Relaxed structures from a DFT study of Pd on Ga's site in GaAlAs2 (P-4m2)

They can include metastable forms and reference structures, such as a clean host or a free molecule. Learned potentials proposed many of the starting structures, and made any amorphous part.

A periodic cell (Al24As48Ga23Pd, charge -2, atomic moments summing to 0.7 μB), relaxed in r2SCAN:
96
Lattice="8.0284 0 -11.3381 4.0142 12.0426 -5.6691 8.0284 4.0142 11.3381" pbc="T T T"
Al 10.104 10.052 -14.217
As 10.045 8.032 -12.788
As 10.036 12.049 -12.776
As 14.046 12.038 -12.783
Ga 8.055 8.023 -11.355
Ga 12.045 8.026 -11.355
Ga 12.042 12.042 -11.361
Ga 8.016 3.954 -11.271
Ga 8.047 12.044 -11.34
As 8.05 10.022 -9.951
As 7.994 1.983 -9.861
As 8.027 6.028 -9.926
As 12.04 6.017 -9.925
As 12.052 10.035 -9.925
As 16.054 14.039 -9.933
Al 6.037 2.044 -8.49
Al 9.989 2.02 -8.52
Al 6.03 6.032 -8.497
Al 10.028 6.024 -8.509
Al 14.063 10.041 -8.511
Al 6.06 10.053 -8.519
Al 10.039 10.05 -8.52
As 5.996 4.038 -7.067
As 10.048 4.023 -7.086
As 6.016 8.04 -7.104
As 10.022 8.043 -7.11
As 14.056 8.035 -7.091
As 6.019 11.97 -7.084
As 10.071 12.044 -7.088
As 14.082 12.049 -7.093
Ga 8.026 4.02 -5.682
Ga 12.038 4.029 -5.659
Ga 8.013 8.045 -5.677
Ga 12.026 8.044 -5.692
Ga 8.009 12.023 -5.722
Ga 12.072 12.052 -5.676
Ga 16.096 12.059 -5.666
Ga 4.011 4.027 -5.641
Ga 4.035 8.09 -5.626
As 8.023 2.005 -4.258
As 8.02 6.029 -4.255
As 12.024 6.056 -4.267
As 12.057 10.043 -4.251
As 4.077 10.095 -4.26
As 16.085 14.076 -4.26
As 4.003 2.006 -4.243
As 4.005 6.034 -4.24
As 8.039 10.041 -4.244
As 16.065 10.038 -4.247
As 12.047 14.054 -4.239
Al 2.004 1.927 -2.793
Al 6.017 2.001 -2.839
Al 10.033 2.016 -2.847
Al 2.011 5.997 -2.818
Al 6.013 6.021 -2.832
Al 10.025 6.025 -2.84
Al 14.012 5.996 -2.833
Al 6.016 10.012 -2.841
Al 10.042 10.032 -2.842
Al 14.06 10.025 -2.825
Al 14.078 14.057 -2.847
As 1.973 3.98 -1.417
As 5.995 4.01 -1.421
As 10.003 4.018 -1.425
As 14.041 4.041 -1.45
As 6.048 8.017 -1.402
As 10.049 8.03 -1.414
As 14.066 8.017 -1.418
As 10.043 12.04 -1.425
As 14.059 12.048 -1.43
Ga 12.069 4.029 -0.068
Ga 3.981 3.989 -0.001
Ga 8.006 4.01 -0.009
Pd 16.055 4.048 -0.021
Ga 8.046 8.017 0.019
Ga 12.063 8.018 0.007
Ga 8.012 12.047 -0.023
Ga 12.052 12.057 0.006
As 3.996 1.981 1.417
As 8.033 6.008 1.437
As 12.054 6.01 1.421
As 8.047 10.043 1.42
As 12.049 10.038 1.42
As 12.048 14.053 1.433
Al 6.004 2.005 2.825
Al 6.015 6.021 2.837
Al 10.055 6.021 2.834
Al 10.049 10.057 2.85
Al 10.02 14.11 2.845
As 10.045 4.016 4.248
As 10.039 8.033 4.25
As 10.067 12.072 4.246
As 6.024 4.012 4.25
Ga 8.036 4.015 5.68
Ga 8.037 8.015 5.685
As 8.024 6.014 7.111

A periodic cell (Al24As48Ga23Pd, atomic moments summing to 0.6 μB), relaxed in r2SCAN:
96
Lattice="8.0284 0 -11.3381 4.0142 12.0426 -5.6691 8.0284 4.0142 11.3381" pbc="T T T"
Al 10.067 10.074 -14.186
As 10.059 8.028 -12.79
As 14.059 12.046 -12.732
As 10.03 12.05 -12.732
Ga 12.041 8.024 -11.335
Ga 12.045 12.043 -11.322
As 8.071 9.991 -9.964
As 8.022 6.007 -9.921
As 12.029 6.008 -9.924
As 12.049 10.03 -9.91
As 16.078 14.065 -9.888
As 7.888 2.012 -9.798
Al 9.983 1.988 -8.502
Al 10.026 6.008 -8.505
Al 10.041 10.024 -8.504
Al 14.055 10.038 -8.499
As 6.014 11.9 -7.19
As 10.021 4.004 -7.086
As 6.03 8.011 -7.095
As 10.032 8.017 -7.092
As 14.044 8.026 -7.095
As 10.022 12.03 -7.087
As 14.06 12.043 -7.084
As 5.987 4.051 -7.022
Ga 12.037 4.006 -5.672
Ga 8.029 8.016 -5.667
Ga 12.039 8.023 -5.673
Ga 4.035 8.09 -5.655
Ga 7.977 12.002 -5.691
Ga 12.04 12.045 -5.673
Ga 16.073 12.056 -5.658
Ga 8.023 4.011 -5.647
As 12.031 6.014 -4.252
As 12.04 10.034 -4.257
As 4.066 10.129 -4.26
As 4.005 1.999 -4.233
As 8.031 2.004 -4.226
As 8.027 6.017 -4.23
As 4.011 6.059 -4.229
As 8.031 10.019 -4.244
As 16.061 10.037 -4.247
As 12.032 14.047 -4.244
As 16.079 14.071 -4.248
Al 6.014 2.001 -2.821
Al 10.048 2.013 -2.817
Al 2.003 5.999 -2.824
Al 6.02 6.019 -2.816
Al 10.037 6.023 -2.824
Al 14.047 6.037 -2.846
Al 6.042 10.041 -2.81
Al 10.037 10.028 -2.84
Al 14.048 10.039 -2.847
Al 14.057 14.055 -2.848
As 1.974 3.97 -1.417
As 6.017 4.008 -1.408
As 10.065 4.022 -1.407
As 14.145 4.061 -1.4
As 6.027 8.026 -1.404
As 10.033 8.031 -1.415
As 14.046 8.038 -1.426
As 10.029 12.036 -1.434
As 14.05 12.044 -1.44
Pd 0.138 0.135 0.01
Ga 3.99 3.992 -0.003
Ga 8.04 4.011 0.006
Ga 12.108 4.04 -0.001
Ga 8.037 8.033 0.017
Ga 12.04 8.032 0
Ga 16.025 7.979 0.03
Ga 12.039 12.039 -0.021
Ga 16.075 12.014 -0.045
Ga 8.046 12.054 0.021
Ga 16.043 16.045 0.006
As 3.965 1.976 1.407
As 8.02 6.019 1.428
As 12.025 6.035 1.433
As 8.04 10.043 1.436
As 12.044 10.04 1.415
As 12.051 14.04 1.395
Al 14.093 13.964 2.744
Al 5.988 1.996 2.816
Al 6.006 6.018 2.829
Al 10.023 6.034 2.842
Al 14.043 10.023 2.839
Al 10.05 10.054 2.845
Al 13.964 6.069 2.934
Al 10.083 14.081 2.858
As 6.009 4.005 4.232
As 10.031 4.016 4.238
As 10.027 8.044 4.255
As 10.052 12.064 4.26
Ga 8.021 4.01 5.652
Ga 8.018 8.033 5.668
Ga 12.008 8.053 5.711
As 8.016 6.016 7.076
Al 10.004 5.968 8.506

A periodic cell (Al12As24Ga11Pd, charge +2, net moment 1 μB), relaxed in HSE06:
48
Lattice="-4.0142 -8.0284 -5.6691 4.0142 -8.0284 5.6691 -8.0284 4.0142 5.6691" pbc="T T T"
Al -6.06 -6.055 -2.862
As -5.99 -4.03 -1.458
As -2.027 -4.03 -1.465
As -2.046 -12.026 -1.431
As -6.012 -8.038 -1.435
As -2.02 -8.037 -1.425
Ga -8.012 -8.041 -0.002
Ga -4.022 -8.034 0.001
Ga -7.955 -4.036 0.028
Ga -4.006 -4.034 -0.014
Pd -0.001 -0.002 0.006
As -0.014 -14.028 1.368
As -4.037 -10.04 1.443
As -7.998 -6.044 1.419
As -4.006 -6.028 1.406
As 0.012 -6.03 1.441
As 0.01 -2.052 1.355
As -8.001 -2.005 1.408
As -4.024 -2.021 1.396
As 0.003 -10.016 1.45
Al -2.024 -10.036 2.832
Al -10.01 -5.996 2.795
Al -5.996 -6.019 2.825
Al -2.014 -6.01 2.822
Al -10.011 -2.051 2.787
Al -6.008 -2.031 2.823
Al -2.026 -1.984 2.794
Al -6.049 -10.022 2.859
As -6.004 -8.017 4.247
As -2.027 -8.021 4.229
As -6.012 -4.023 4.237
As -2.002 -3.997 4.212
As -5.992 -0.023 4.23
As -5.995 -12.047 4.34
As 1.973 -8.012 4.334
Ga -8.034 -7.97 5.587
Ga -8.018 -4.011 5.629
Ga -4.005 -4.001 5.648
Ga -8.021 -0.061 5.567
Ga -4.01 -8.02 5.677
Ga -0.077 -8.022 5.709
Ga -0.032 -3.987 5.668
As -4.013 -6 7.083
As -0.046 -5.985 7.099
As -4.007 -2.02 7.092
Al -5.993 -6.023 8.504
Al -2.051 -6.035 8.526
Al -5.993 -1.982 8.503

A periodic cell (Al12As24Ga11Pd, charge +1, net moment 2 μB), relaxed in HSE06:
48
Lattice="-4.0142 -8.0284 -5.6691 4.0142 -8.0284 5.6691 -8.0284 4.0142 5.6691" pbc="T T T"
Pd -4.008 -8.024 -5.655
Al -6.059 -6.036 -2.82
As -2.025 -12.054 -1.429
As -6.027 -8.03 -1.409
As -2.003 -8.029 -1.407
As -6.017 -4.009 -1.428
As -2.023 -4.003 -1.436
Ga -4.016 -8.023 0.005
Ga -8.025 -4.022 0.004
Ga -4.018 -4.017 0.004
As 0.009 -10.058 1.427
As -4.018 -10.035 1.42
As -8.022 -6.023 1.422
As -4.013 -6.021 1.421
As 0.006 -6.002 1.423
As -8.023 -2.004 1.411
As -4.019 -2.005 1.414
As -0.013 -14.073 1.459
As 0.003 -1.984 1.452
Al -6.03 -10.036 2.821
Al -2.01 -10.041 2.826
Al -10.008 -6.007 2.843
Al -6.017 -6.021 2.831
Al -2.008 -6.016 2.827
Al -10.009 -2.026 2.834
Al -6.023 -2.012 2.824
Al -2.033 -1.991 2.841
As -6.01 -8.038 4.234
As -2.002 -8.031 4.229
As -6.021 -4.015 4.235
As -2.005 -4.015 4.235
As -6.014 -0.001 4.234
As -6.022 -12.046 4.253
As 2.011 -8.023 4.262
Ga -8.025 -8.059 5.617
Ga -8.026 0.028 5.617
Ga -4.005 -8.033 5.656
Ga -0.007 -8.03 5.671
Ga -8.014 -4.013 5.658
Ga -4.014 -4.014 5.653
Ga -0.01 -4.007 5.669
Ga -4.02 0 5.676
As -4.01 -6.023 7.07
As -0.013 -6.014 7.085
As -4.011 -2.017 7.077
Al -5.996 -6.024 8.486
Al -2.023 -6.03 8.49
Al -6.002 -1.998 8.486

A periodic cell (Al12As24Ga11Pd, net moment 1 μB), relaxed in HSE06:
48
Lattice="-4.0142 -8.0284 -5.6691 4.0142 -8.0284 5.6691 -8.0284 4.0142 5.6691" pbc="T T T"
Al -6.04 -6.023 -2.801
As -2.003 -12.087 -1.425
As -6.031 -8.021 -1.396
As -1.986 -8.022 -1.388
As -6.048 -3.999 -1.409
As -2.015 -3.966 -1.414
Ga -4.011 -8.018 0.011
Ga -8.101 -4.014 -0.018
Ga -4.027 -4 0.008
As 0.002 -10.101 1.39
As -4.014 -10.04 1.409
As -8.035 -6.015 1.422
As -4.016 -6.013 1.427
As -0.014 -5.96 1.385
As -8.031 -2.005 1.412
As -4.002 -1.988 1.417
As 0.026 -14.142 1.54
As 0.046 -1.908 1.532
Al -6.03 -10.063 2.807
Al -2.002 -10.048 2.817
Al -6.029 -6.03 2.832
Al -2.003 -6.02 2.828
Al -6.021 -1.996 2.82
Al -9.987 -6.022 2.898
Al -9.99 -1.998 2.888
Al -2.011 -1.988 2.86
As 2.034 -8.022 4.148
As -6.094 -12.058 4.223
As -6.024 -8.06 4.226
As -1.984 -8.04 4.226
As -6.027 -4.012 4.228
As -2.002 -4.021 4.24
As -6.028 0.02 4.232
Ga -4.003 -8.043 5.636
Ga 0.065 -8.033 5.619
Ga -4.018 -4.022 5.65
Ga -8.022 -8.158 5.656
Pd 3.949 -8.024 5.685
Ga -8.011 -4.012 5.68
Ga 0.008 -4.025 5.668
Ga -4.031 0.006 5.675
Ga -8.026 0.127 5.658
As -4.01 -6.039 7.055
As 0.015 -6.039 7.073
As -4.019 -2.015 7.064
Al -6.035 -2.006 8.447
Al -6.018 -6.02 8.451
Al -2.004 -6.017 8.465

A periodic cell (Al12As24Ga11Pd, charge -1, net moment 2 μB), relaxed in HSE06:
48
Lattice="-4.0142 -8.0284 -5.6691 4.0142 -8.0284 5.6691 -8.0284 4.0142 5.6691" pbc="T T T"
Al -1.998 -10.06 -2.793
Al -5.993 -6.009 -2.83
Al -1.992 -5.986 -2.789
As -1.99 -12.085 -1.415
As -6.02 -8.022 -1.424
As -1.992 -8.024 -1.42
As -6.05 -4.005 -1.407
As -1.994 -3.97 -1.4
Ga 0.003 -12.134 0.024
Ga -4.006 -8.021 -0.004
Ga 0 -8.027 0.006
Ga -8.103 -4.006 -0.019
Ga -4.019 -3.995 0.001
Ga 0.004 -3.925 0.031
As -0.008 -10.072 1.383
As -4.012 -10.036 1.407
As -8.042 -6.016 1.421
As -4.015 -6.012 1.422
As -0.015 -5.99 1.389
As -8.039 -2.003 1.421
As -3.993 -1.99 1.421
As 0.046 -14.088 1.497
As 0.041 -1.964 1.494
Al -6.026 -10.06 2.819
Al -2 -10.045 2.824
Al -6.031 -6.029 2.829
Al -2.002 -6.026 2.833
Al -6.018 -1.992 2.819
Al -1.977 -2.011 2.843
As 2.032 -8.034 4.139
As -6.091 -12.045 4.226
As -6.033 -8.048 4.23
As -1.994 -8.04 4.237
As -6.029 -4.01 4.229
As -6.033 0.015 4.236
As -2.013 -4.025 4.252
Ga -4.014 -8.038 5.646
Ga 0.075 -8.034 5.613
Pd 3.95 -8.024 5.673
Ga -4.024 -4.027 5.667
Ga 0.012 -4.032 5.668
Ga -4.02 0.007 5.66
As -4.017 -6.04 7.077
As 0.023 -6.044 7.08
As -4.021 -2.006 7.07
Al -6.041 -6.02 8.468
Al -1.997 -6.006 8.486
Al -6.042 -2.019 8.468

A periodic cell (Al12As24Ga11Pd, charge -2, net moment 1 μB), relaxed in HSE06:
48
Lattice="-4.0142 -8.0284 -5.6691 4.0142 -8.0284 5.6691 -8.0284 4.0142 5.6691" pbc="T T T"
Al -2.024 -10.069 -2.822
Al -5.994 -6.006 -2.842
Al -2.024 -5.993 -2.823
As -1.995 -12.093 -1.433
As -6.028 -8.025 -1.429
As -1.989 -8.028 -1.443
As -5.994 -4.001 -1.413
As -1.965 -3.979 -1.42
Ga -0.026 -12.165 0.045
Ga -4 -8.02 -0.026
Ga -0.01 -8.034 0.006
Ga -8.037 -4.007 -0.047
Ga -3.979 -3.994 -0.012
Ga 0.011 -3.912 0.048
As -0.004 -10.079 1.38
As -4.004 -10.027 1.386
As -8.038 -6.016 1.42
As -4.019 -6.015 1.414
As -0.016 -5.994 1.385
As -8.039 -2.012 1.424
As -4.004 -1.998 1.423
As 0.011 -14.149 1.473
As 0.016 -1.929 1.475
Al -5.989 -10.094 2.836
Al -2 -10.043 2.817
Al 1.975 -9.997 2.832
Al 1.967 -6.086 2.831
Al -6.035 -6.044 2.836
Al -2.009 -6.033 2.83
Al -6.022 -1.993 2.829
Al -1.976 -2.018 2.834
As -5.986 -12.051 4.228
As -6.059 -8.062 4.241
As -2.051 -8.042 4.24
As 1.992 -8.042 4.22
As -6.027 -4.019 4.237
As -6.022 0.017 4.245
As -2.028 -4.032 4.254
Ga 0.021 -8.047 5.592
Ga -4.052 -8.033 5.668
Ga -4.025 -4.038 5.691
Ga 0.011 -4.038 5.66
Ga -4.015 -0.011 5.681
As 0.023 -6.061 7.059
As -4.013 -6.041 7.115
As -4.017 -2.023 7.106
Al -1.958 -5.981 8.501
Pd -4.01 -4.023 11.296

A periodic cell (Al12As24Ga11Pd, charge -3), relaxed in HSE06:
48
Lattice="-4.0142 -8.0284 -5.6691 4.0142 -8.0284 5.6691 -8.0284 4.0142 5.6691" pbc="T T T"
Al -2.069 -10.1 -2.853
Al -5.949 -5.995 -2.88
Al -2.064 -5.974 -2.843
As -6.016 -8.031 -1.464
As -2.001 -8.037 -1.484
As -1.991 -12.101 -1.427
As -5.998 -4.008 -1.414
As -1.951 -3.989 -1.41
Ga -8.05 -4.003 -0.057
Ga -3.996 -8.031 -0.045
Ga -0.028 -8.041 -0.017
Ga -3.975 -3.992 -0.023
Ga -0.035 -12.128 0.075
Ga 0.011 -3.97 0.078
As 0.024 -14.114 1.413
As -4.01 -10.032 1.382
As -0.016 -10.049 1.378
As -8.048 -6.021 1.414
As -4.02 -6.022 1.402
As -0.012 -6.044 1.395
As -8.049 -2.016 1.431
As -3.995 -2.003 1.422
As 0.011 -1.983 1.412
Al -2.006 -10.044 2.819
Al 1.961 -10 2.847
Al -6.039 -6.05 2.826
Al -2.012 -6.048 2.828
Al -6.018 -1.992 2.821
Al -1.938 -2.045 2.805
Al -5.991 -10.097 2.851
Al 1.969 -6.116 2.858
As -6.007 -12.048 4.235
As -6.069 -8.054 4.245
As 2.042 -8.067 4.24
As -2.054 -8.048 4.248
As -6.027 -4.022 4.229
As -6.023 0.007 4.249
As -2.038 -4.043 4.252
Ga 0.049 -8.052 5.577
Ga -4.059 -8.036 5.672
Ga 0.009 -4.052 5.656
Ga -4.028 -4.045 5.7
Ga -4 -0.016 5.663
As 0.028 -6.071 7.061
As -4.02 -6.048 7.127
As -4.019 -2.022 7.11
Al -1.956 -5.975 8.517
Pd -3.988 -4.033 11.285

A periodic cell (Al12As24Ga11Pd, charge +3), relaxed in HSE06:
48
Lattice="-4.0142 -8.0284 -5.6691 4.0142 -8.0284 5.6691 -8.0284 4.0142 5.6691" pbc="T T T"
Pd -3.996 -8.041 -5.565
Al -6.073 -6.059 -2.833
As -2.032 -12.037 -1.412
As -6.004 -8.053 -1.43
As -2.02 -8.055 -1.415
As -6.05 -4.031 -1.435
As -2.052 -4.047 -1.449
Ga -4.019 -8.041 0.008
Ga -4.04 -4.052 -0.004
Ga -8.037 -4.044 0.053
As -0.029 -13.988 1.384
As -4.031 -10.053 1.444
As -8.014 -6.058 1.418
As -4.002 -6.04 1.413
As -0.009 -2.115 1.368
As -8.021 -2.006 1.405
As -4.021 -2.037 1.403
As 0.014 -10.017 1.469
As 0.024 -6.058 1.455
Al -2.02 -10.051 2.835
Al -6.064 -9.999 2.818
Al -10.014 -6.014 2.804
Al -5.998 -6.025 2.815
Al -2.004 -6.024 2.824
Al -10.015 -2.068 2.8
Al -6.019 -2.046 2.81
Al -2.041 -2.006 2.813
As -5.986 -8.024 4.238
As -1.959 -8.037 4.229
As -6.018 -4.032 4.226
As -1.991 -4.018 4.219
As -6.004 -0.039 4.222
As -6.103 -12.052 4.282
As 2.096 -8.029 4.317
Ga -8.009 -7.951 5.581
Ga -3.973 -8.041 5.648
Ga -8.009 -4.026 5.626
Ga -4.01 -4.011 5.624
Ga -8.03 -0.11 5.558
Ga -4.004 -0.011 5.642
Ga -0.004 -8.033 5.741
Ga -0.026 -3.997 5.67
As -4.01 -6.018 7.042
As -0.036 -5.987 7.109
As -4.006 -2.023 7.052
Al -5.959 -6.069 8.484
Al -2.072 -6.078 8.491
Al -5.958 -1.965 8.487

A periodic cell (Al12As24Ga11Pd, charge -1), relaxed in HSE06:
48
Lattice="-4.0142 -8.0284 -5.6691 4.0142 -8.0284 5.6691 -8.0284 4.0142 5.6691" pbc="T T T"
Al -6.076 -5.991 -2.785
Al -2.026 -6.017 -2.819
As -2.005 -12.083 -1.426
As -6.033 -8.017 -1.404
As -1.99 -8.022 -1.405
As -6.014 -3.974 -1.399
As -1.989 -3.966 -1.438
Pd -0.006 -16.042 -0.006
Ga -0.023 -12.187 0.026
Ga -4.01 -8.02 0.002
Ga 0.007 -8.027 0.01
Ga -8.061 -4.025 -0.035
Ga -3.991 -3.99 -0.003
As 0.015 -10.088 1.4
As -4.026 -10.033 1.413
As -8.015 -6.024 1.424
As -4.018 -6.01 1.421
As -0.028 -5.952 1.359
As -8.051 -2.018 1.417
As -3.996 -1.982 1.411
As -0.073 -14.171 1.537
As 0.097 -1.882 1.5
Al -6.025 -10.124 2.849
Al -2.002 -10.032 2.814
Al -6.024 -6.053 2.846
Al -2.006 -6.011 2.822
Al 1.956 -6.031 2.785
Al -6.024 -2.006 2.815
Al -1.97 -1.967 2.822
Al -9.977 -6.034 2.89
As -6.019 -12.13 4.228
As -6.053 -8.086 4.241
As -2.034 -8.027 4.228
As 2.012 -7.969 4.201
As -6.025 -4.022 4.231
As -2.009 -4 4.227
As -6.013 0.004 4.228
Ga 0.033 -8.03 5.584
Ga -4.039 -8.04 5.658
Ga -4.014 -4.025 5.662
Ga 0.002 -4.017 5.661
Ga -4.023 -0.014 5.687
Ga -8.012 0.142 5.661
As 0.018 -6.05 7.038
As -4.006 -6.036 7.082
As -4.023 -2.026 7.093
Al -6.014 -5.959 8.498
Al -1.959 -6.024 8.457

A periodic cell (Al12As24Ga11Pd, charge +1), relaxed in HSE06:
48
Lattice="-4.0142 -8.0284 -5.6691 4.0142 -8.0284 5.6691 -8.0284 4.0142 5.6691" pbc="T T T"
Al -6.043 -6.069 -2.898
As -2.063 -12.022 -1.461
As -5.914 -4.041 -1.494
As -1.997 -4.036 -1.489
As -6.022 -8.036 -1.437
As -2.019 -8.033 -1.434
Ga -8.002 -8.055 0.032
Ga -4.023 -8.038 -0.008
Ga -7.834 -4.04 0.012
Ga -3.964 -4.029 -0.027
As -0.019 -14.122 1.312
As 0.015 -1.955 1.304
As -4.042 -10.039 1.44
As 0.001 -10.032 1.439
As -7.979 -6.038 1.427
As -4.01 -6.026 1.398
As 0.004 -6.012 1.428
As -7.985 -2.018 1.417
As -4.03 -2.021 1.395
Al -2.024 -10.031 2.827
Al -10.022 -5.983 2.769
Al -5.989 -6.026 2.845
Al -2.023 -6.008 2.819
Al -10.028 -2.06 2.756
Al -5.999 -2.026 2.845
Al -2.007 -1.968 2.769
Al -6.022 -10.062 2.909
Al 2.01 -9.999 2.869
Al 2.001 -6.038 2.866
As -2.11 -8.016 4.229
As -2.011 -3.987 4.203
As -5.973 -0.016 4.246
As -6.028 -8.024 4.265
As -6.007 -4.024 4.257
As -5.867 -12.049 4.417
As 1.848 -8.015 4.395
Ga -8.067 -8.012 5.596
Ga -8.027 -4.013 5.64
Ga -8.009 -0.016 5.58
Ga -4.053 -8.01 5.715
Ga -0.178 -8.023 5.694
Ga -3.997 -4 5.676
Ga -0.036 -3.989 5.661
As -4.009 -5.989 7.131
As -0.06 -5.99 7.093
As -4.005 -2.031 7.143
Al -2.021 -5.994 8.575
Pd -4.017 -4.016 11.134

A periodic cell (Al12As24Ga11Pd, net moment 3 μB), relaxed in HSE06:
48
Lattice="-4.0142 -8.0284 -5.6691 4.0142 -8.0284 5.6691 -8.0284 4.0142 5.6691" pbc="T T T"
Pd -4.006 -8.025 -5.643
Al -6.026 -6.015 -2.838
As -2.01 -12.047 -1.421
As -6.02 -8.028 -1.434
As -2.008 -8.028 -1.434
As -6.022 -4.005 -1.423
As -2.006 -4.011 -1.423
Ga -4.012 -8.026 -0.01
Ga -8.033 -4.016 0.004
Ga -4.012 -4.01 -0.002
As -0.003 -14.014 1.431
As -4.014 -10.035 1.413
As 0.003 -10.027 1.427
As -8.026 -6.027 1.416
As -4.012 -6.021 1.412
As 0.004 -6.035 1.424
As -8.027 -2.005 1.418
As -4.016 -2.005 1.417
As -0.002 -2.044 1.426
Al -6.023 -10.034 2.83
Al -2.01 -10.034 2.83
Al -10.035 -6.027 2.826
Al -6.018 -6.02 2.826
Al -2.008 -6.022 2.83
Al -10.035 -2.002 2.826
Al -6.02 -2.01 2.826
Al -2.009 -2.012 2.829
As -6.022 -12.042 4.243
As -6.021 -8.026 4.236
As -2.011 -8.029 4.238
As -6.021 -4.015 4.236
As -2.011 -4.02 4.243
As -6.021 -0.006 4.236
As 2.018 -8.031 4.251
Ga -8.026 -8.018 5.658
Ga -4.016 -8.03 5.663
Ga 0.005 -8.031 5.665
Ga -8.028 -4.016 5.653
Ga -4.016 -4.015 5.668
Ga -0.003 -4.015 5.666
Ga -8.023 -0.014 5.659
Ga -4.014 -0.002 5.659
As -4.015 -6.023 7.081
As -0.005 -6.019 7.088
As -4.014 -2.008 7.083
Al -6.011 -6.024 8.503
Al -2.015 -6.024 8.502
Al -6.011 -2.007 8.505

A periodic cell (Al12As24Ga11Pd, charge +2, net moment 1 μB), relaxed in DD-RSH-CAM:
48
Lattice="-4.0142 -8.0284 -5.6691 4.0142 -8.0284 5.6691 -8.0284 4.0142 5.6691" pbc="T T T"
Pd -4.014 -8.03 -5.654
Al -6.061 -6.059 -2.867
As -5.995 -4.033 -1.466
As -2.028 -4.033 -1.475
As -2.046 -12.024 -1.439
As -6.01 -8.038 -1.44
As -2.023 -8.037 -1.431
Ga -8.012 -8.04 -0.003
Ga -4.021 -8.037 0.003
Ga -7.962 -4.038 0.026
Ga -4.008 -4.033 -0.018
As -0.014 -14.032 1.371
As -7.998 -6.046 1.427
As -4.005 -6.026 1.408
As 0.014 -6.031 1.449
As 0.01 -2.051 1.355
As -8.001 -2.004 1.409
As -4.024 -2.023 1.402
As -4.039 -10.043 1.454
As 0.005 -10.015 1.456
Al -2.022 -10.035 2.833
Al -10.015 -5.995 2.792
Al -5.994 -6.019 2.825
Al -2.014 -6.01 2.821
Al -10.012 -2.053 2.782
Al -6.009 -2.032 2.823
Al -2.023 -1.981 2.789
Al -6.053 -10.026 2.864
As -6.004 -8.017 4.242
As -2.021 -8.02 4.225
As -6.01 -4.023 4.233
As -2.002 -3.995 4.203
As -5.992 -0.023 4.223
As -6.007 -12.046 4.341
As 1.987 -8.011 4.333
Ga -8.034 -7.972 5.587
Ga -8.019 -4.01 5.629
Ga -4.004 -4.002 5.648
Ga -8.022 -0.062 5.565
Ga -4.008 -8.018 5.675
Ga -0.067 -8.022 5.708
Ga -0.032 -3.984 5.666
As -4.013 -6 7.091
As -0.05 -5.982 7.104
As -4.007 -2.019 7.096
Al -5.992 -6.019 8.508
Al -2.052 -6.031 8.531
Al -5.991 -1.985 8.508

A periodic cell (Al12As24Ga11Pd, charge +1, net moment 2 μB), relaxed in DD-RSH-CAM:
48
Lattice="-4.0142 -8.0284 -5.6691 4.0142 -8.0284 5.6691 -8.0284 4.0142 5.6691" pbc="T T T"
Pd -4.007 -8.023 -5.646
Al -6.06 -6.037 -2.823
As -2.024 -12.052 -1.436
As -6.025 -8.029 -1.413
As -2.004 -8.028 -1.413
As -6.022 -4.01 -1.434
As -2.023 -4.004 -1.444
Ga -4.015 -8.025 0.006
Ga -8.031 -4.024 0.003
Ga -4.019 -4.016 0.001
As 0.011 -10.058 1.43
As -4.019 -10.038 1.429
As -8.022 -6.025 1.43
As -4.013 -6.019 1.423
As 0.007 -6.002 1.431
As -8.023 -2.002 1.412
As -4.02 -2.007 1.421
As -0.014 -14.076 1.464
As 0.001 -1.982 1.452
Al -6.033 -10.039 2.824
Al -2.008 -10.04 2.826
Al -10.012 -6.006 2.841
Al -6.015 -6.021 2.831
Al -2.009 -6.016 2.827
Al -10.009 -2.027 2.831
Al -6.025 -2.012 2.824
Al -2.03 -1.989 2.839
As -6.011 -8.038 4.228
As -1.996 -8.031 4.225
As -6.019 -4.015 4.231
As -2.006 -4.014 4.227
As -6.016 0 4.227
As -6.033 -12.045 4.254
As 2.025 -8.023 4.262
Ga -8.026 -8.063 5.617
Ga -8.028 0.028 5.617
Ga -4.003 -8.031 5.653
Ga 0.002 -8.031 5.67
Ga -8.014 -4.012 5.657
Ga -4.013 -4.016 5.654
Ga -0.01 -4.005 5.667
Ga -4.021 0.002 5.674
As -4.01 -6.025 7.079
As -0.016 -6.013 7.088
As -4.012 -2.016 7.081
Al -5.997 -6.021 8.489
Al -2.022 -6.026 8.494
Al -6.001 -2.002 8.489

A periodic cell (Al12As24Ga11Pd, net moment 1 μB), relaxed in DD-RSH-CAM:
48
Lattice="-4.0142 -8.0284 -5.6691 4.0142 -8.0284 5.6691 -8.0284 4.0142 5.6691" pbc="T T T"
Al -6.043 -6.024 -2.802
As -2.002 -12.087 -1.431
As -6.029 -8.021 -1.4
As -1.986 -8.021 -1.392
As -6.054 -3.999 -1.414
As -2.014 -3.966 -1.421
Ga -4.01 -8.021 0.012
Ga -8.11 -4.016 -0.02
Ga -4.029 -3.999 0.005
Pd -0.066 0.005 0.025
As 0.002 -10.104 1.39
As -4.014 -10.041 1.418
As -8.034 -6.015 1.429
As -4.017 -6.011 1.429
As -0.015 -5.957 1.39
As -8.031 -2.004 1.412
As -4.002 -1.989 1.423
As 0.025 -14.149 1.548
As 0.045 -1.903 1.537
Al -6.032 -10.066 2.809
Al -2 -10.047 2.817
Al -6.028 -6.03 2.833
Al -2.004 -6.021 2.827
Al -6.022 -1.997 2.82
Al -9.988 -6.021 2.898
Al -9.987 -1.998 2.887
Al -2.01 -1.986 2.86
As 2.047 -8.021 4.144
As -6.108 -12.057 4.223
As -6.025 -8.061 4.219
As -1.977 -8.04 4.223
As -6.025 -4.012 4.224
As -2.003 -4.021 4.234
As -6.03 0.02 4.224
Ga -4.002 -8.041 5.633
Ga 0.076 -8.035 5.617
Ga -8.022 -8.167 5.655
Ga -8.01 -4.011 5.68
Ga -4.017 -4.024 5.652
Ga 0.008 -4.023 5.666
Ga -4.033 0.008 5.673
Ga -8.027 0.133 5.658
As -4.008 -6.042 7.063
As 0.014 -6.038 7.075
As -4.019 -2.013 7.067
Al -6.035 -2.007 8.447
Al -6.019 -6.018 8.452
Al -2.002 -6.013 8.468
